Crystal  Space group  Case  Method  Result
orthorhombic Tl5TiF9  #26  (100) facet  r2SCAN meta-GGA  surface energy 0.20 J/m²
tetragonal ordered Hg0.5Cd0.25Zn0.25S  #111  temperature: 300  r²SCAN+rVV10  lattice thermal conductivity in its best direction at 300 K by the Boltzmann equation in r2SCAN 1.19 W/(m K); mean lattice thermal conductivity with one isotope of each element at 300 K by the Boltzmann equation in r2SCAN 1.05 W/(m K); share of the heat-carrying phonons' scattering that is by four-phonon collisions in r2SCAN with dispersion forces at 300 K 41 %; free path beyond which half of the heat is carried at 300 K by the Boltzmann equation in r2SCAN 6.6 nm; lattice thermal conductivity along a at 300 K by the Boltzmann equation in r2SCAN 1.19 W/(m K); lattice thermal conductivity along b at 300 K by the Boltzmann equation in r2SCAN 1.19 W/(m K)
Ge3TeSe2  P3m1  -  HSE06+D3  calculated least direct gap 0.90 eV; density 5.73 g/cm³; energy above competing phases 36 meV/atom
triclinic K4MgP14  #1  temperature: 300  r2SCAN meta-GGA  lattice thermal conductivity in its best direction at 300 K by the Boltzmann equation in r2SCAN 0.38 W/(m K); mean lattice thermal conductivity with one isotope of each element at 300 K by the Boltzmann equation in r2SCAN 0.31 W/(m K); share of the heat-carrying phonons' scattering that is by four-phonon collisions at 300 K by the Boltzmann equation in r2SCAN 18.4 %; free path beyond which half of the heat is carried at 300 K by the Boltzmann equation in r2SCAN 8.0 nm; lattice thermal conductivity along a at 300 K by the Boltzmann equation in r2SCAN 0.34 W/(m K); lattice thermal conductivity along b at 300 K by the Boltzmann equation in r2SCAN 0.32 W/(m K)